DFT results

formula; system; theory; remark; result
8-formula-unit KTaO₃ perovskite supercell with 4 Na substituted for K; one quasi-random cell, stress-free, space group Pmmm, pseudocubic axes a ≤ b ≤ c, single domain at 0 K and fixed strain; DFT (PBEsol); "the same calculation in r2SCAN+rVV10 missed its lab check; functionals give different space groups; the soft mode is very sensitive to the pseudopotentials"; "secant permittivity along b between ±1 MV/cm 192; P_ind along b at 1 MV/cm 16.95 μC/cm2; b-axis energy storage density (ESD) at 1 MV/cm 5.32 J/cm³"
8-formula-unit BaZrO₃ perovskite supercell with 4 Hf substituted for Zr; one special quasirandom structure, stress-free geometry, space group P42/mmc, pseudocubic a ≤ b ≤ c, mechanically clamped single domain at 0 K; r2SCAN+rVV10 with PBEsol's Born charges and ε∞; not checked against measurements; "dielectric constant along c between fields of ±1 MV/cm 41.5; induced polarisation along the c axis at 1 MV/cm 3.59 μC/cm2; dielectric energy density at an applied field of 1 MV/cm in the c direction 1.80 J/cm³"
Ruddlesden-Popper Sr₄Ti₃O₁₀ with 2 K_Sr + 2 Ta_Ti in a supercell of 2 formula units; lowest-energy arrangement found, stress-free relaxation, SG C2, a ≤ b per the ideal Ruddlesden-Popper cell, single domain at 0 K with strain fixed; DFT-LDA; "the same calculation in r2SCAN+rVV10 missed its lab check; the Ruddlesden-Popper cell can't hold tilts that may lower it; the cell is polar, so this may be a frozen ferroelectric's response"; "secant permittivity along b between ±1 MV/cm 91.7; P_ind along b at 1 MV/cm 8.03 μC/cm2; b-axis energy storage density (ESD) at 1 MV/cm 3.71 J/cm³"
perovskite SrTiO3 with 2 Ba for Sr and 2 Zr for Ti in 8 formula units; one quasi-random cell, stress-free, space group Cc, pseudocubic axes a ≤ b ≤ c, single domain at 0 K and fixed strain; r2SCAN+rVV10 with PBEsol's Born charges and ε∞; "this method missed its lab check; seems to include a switch that may be irreversible; the cell is polar, so this may be a frozen ferroelectric's response; omits the quantum motion that keeps real SrTiO3 non-polar"; "secant permittivity along b between ±1 MV/cm 163; electric-field-induced polarisation at 1 MV/cm along the stiffer of +b and −b 5.51 μC/cm2; energy storage density at 1 MV/cm along b, in the stiffer direction 2.57 J/cm³; P(1 MV/cm) − P(0) along the softer sense of b 23.26 μC/cm2; energy stored per unit volume in a 1 MV/cm field along the softer of the ±b directions 6.42 J/cm³"
rocksalt-structured MgO/ZnO superlattice with (001) interfaces; 2/1 cation-plane period, relaxed to zero stress, I4/mmm symmetry, pseudocubic axes a ≤ b, monodomain at 0 K with the strain fixed; r2SCAN+rVV10 with PBEsol's Born charges and ε∞; "not checked against measurements; r2SCAN+rVV10 misses the rise in permittivity seen in real (Be,Mg)O films"; "secant permittivity along the layer normal between ±1 MV/cm 12.3; induced polarization P_ind (1 MV/cm, E ⊥ layers) 1.00 μC/cm2; stored energy density at an out-of-plane field of 1 MV/cm 0.50 J/cm³"
Ruddlesden-Popper Sr4Ti3O10 with 4 Ba for Sr in 2 formula units; lowest arrangement found, stress-free, space group I4/mmm, the ideal Ruddlesden-Popper cell's axes a ≤ b, single domain at 0 K and fixed strain; DFT-LDA; "the same calculation in r2SCAN+rVV10 missed its lab check; functionals disagree on whether it's polar"; "secant permittivity along b between ±1 MV/cm 161; P_ind along b at 1 MV/cm 14.14 μC/cm2; b-axis energy storage density (ESD) at 1 MV/cm 4.80 J/cm³"
rutile-based superlattice of TiO₂ and HfO₂ layered parallel to the (101) plane; 1 and 3 cation planes in turn, stress-free, space group Pc, the ideal rutile cell's axes, single domain at 0 K and fixed strain; DFT (PBEsol); "the same calculation in r2SCAN+rVV10 missed its lab check; the cell is polar, so this may be a frozen ferroelectric's response; undoped rutile TiO2 comes out much too soft"; "secant permittivity along the layer normal between ±1 MV/cm 36.0; induced polarization P_ind (1 MV/cm, E ⊥ layers) 3.10 μC/cm2; stored energy density at an out-of-plane field of 1 MV/cm 1.55 J/cm³"
a (111) superlattice of perovskite SrZrO3 and BaZrO3; 2 and 2 cation planes in turn, stress-free, space group P-1, pseudocubic axes a ≤ b ≤ c, single domain at 0 K and fixed strain; DFT-LDA; not checked against measurements; "secant permittivity along the layer normal between ±1 MV/cm 47.6; induced polarization P_ind (1 MV/cm, E ⊥ layers) 4.12 μC/cm2; stored energy density at an out-of-plane field of 1 MV/cm 2.07 J/cm³"
8-formula-unit perovskite SrZrO₃ cell containing 2 In in place of Zr and 1 vacant O site; most stable configuration found, fully relaxed, Pm symmetry, pseudocubic a ≤ b ≤ c, clamped single-domain values at 0 K; r2SCAN+rVV10 with PBEsol's Born charges and ε∞; not checked against measurements; "large-signal permittivity along a over ±1 MV/cm 30.5; induced dipole moment per unit volume along a at 1 MV/cm 2.62 μC/cm2; dielectric energy density under a field of 1 MV/cm applied along a 1.30 J/cm³"
anatase-phase TiO₂ with 1 In substituted for Ti and 1 Li inserted interstitially in a cell of 16 formula units; lowest-energy config. found, stress = 0, SG P1, ideal anatase axes, a ≤ b, single domain, const. strain, T = 0 K; DFT (PBEsol); "the same calculation in r2SCAN+rVV10 missed its lab check; functionals give different space groups; seems to include a switch that may be irreversible; the cell is polar, so this may be a frozen ferroelectric's response"; "secant permittivity along b between ±1 MV/cm 90.4; electric-field-induced polarisation at 1 MV/cm along the stiffer of +b and −b 6.05 μC/cm2; energy storage density at 1 MV/cm along b, in the stiffer direction 2.83 J/cm³; P(1 MV/cm) − P(0) along the softer sense of b 9.79 μC/cm2; energy stored per unit volume in a 1 MV/cm field along the softer of the ±b directions 2.93 J/cm³"
periodically repeated stack of (100)-oriented TiO₂ and SiO₂ layers on a common anatase lattice; 2 and 2 cation planes in turn, stress-free, space group P2/m, the ideal anatase cell's axes, single domain at 0 K and fixed strain; DFT (PBEsol); the same calculation in r2SCAN+rVV10 missed its lab check; "secant permittivity along the layer normal between ±1 MV/cm 12.2; induced polarization P_ind (1 MV/cm, E ⊥ layers) 0.99 μC/cm2; stored energy density at an out-of-plane field of 1 MV/cm 0.49 J/cm³"